First-principles data

Within optB88-vdW//rev-vdW-DF2, the reaction Ir(C2H4)2(acac)* → Ir(CH3C(O)CC(CH3)O)(C2H4)2* + H* on Ir(211) precovered with 1.6 acac per nm² (1.82 nm² cell, acac: acetylacetonate) (remark: the same calculation in rev-vdW-DF2 missed its lab check on clean surfaces' barriers; the layer has a lower arrangement that the search missed; the layer rearranges into a higher form than its reference, and a lower one may exist; the search may have missed a lower arrangement of the layer) is found to have an activation barrier relative to the adsorbed reactant of 1.09 eV, an energy of the activated complex relative to the reactant in the gas phase of -1.51 eV and a difference in gas-referenced transition-state energy between the covered and clean surfaces (covered − clean) of 0.79 eV.

Within RPBE//rev-vdW-DF2, the reaction MoCp(CO)2(NO)* → Mo(cyclo[CCHCHCHCH])(CO)2(NO)* + H* on Mo(321) precovered with 10.8 O per nm² (periodic surface cell of 1.67 square nanometres) (remark: the barrier may be too high, as the path starts above the reactants' lowest state) is found to have an activation barrier relative to the adsorbed reactant of 1.77 eV, an energy of the activated complex relative to the reactant in the gas phase of 1.78 eV and a difference in gas-referenced transition-state energy between the covered and clean surfaces (covered − clean) of 3.67 eV.

*Rh(CH2CHCH2)3 → *Rh(CH2CHCH2)2(CH2CHCH) + *H on CH2CHCH2*-precovered Rh(211), 2.2 CH2CHCH2* nm⁻² (periodic surface cell of 1.78 square nanometres) was studied in r2SCAN+rVV10//rev-vdW-DF2 (remark: the same calculation in rev-vdW-DF2 missed its lab check on clean surfaces' barriers; the slab's lower magnetic state isn't used), where its activation barrier relative to the adsorbed reactant equals 0.35 eV, its energy of the activated complex relative to the reactant in the gas phase equals -2.44 eV and its difference in gas-referenced transition-state energy between the covered and clean surfaces (covered − clean) equals 2.01 eV.

the reaction Ru(CH2CHCH2)2(cod)* → Ru(CH2CHCH2)(CH2CCH2)(cod)* + H* on Ru(0001) precovered with 7.5 O per nm² (1.59 nm² cell, cod: 1,5-cyclooctadiene) was studied in rev-vdW-DF2 (remark: this method missed its lab check on clean surfaces' barriers), where its activation barrier relative to the adsorbed reactant equals 0.97 eV.